Computed values

According to GGA-PBEsol, a neutral N interstitial in GeMgNSb (P3m1) (36-atom simulation cell, with respect to the elemental phases) has a formation energy of 0.86 eV.
At the optB88-vdW level, Cl substituting for S (site 2 of 7) in Mo₃S₇SeW (P3m1) (1 of 28 replaced) shows a computed widest gap near the Fermi level of 0.550 eV and a computed gap between filled and empty levels of 0.000 eV.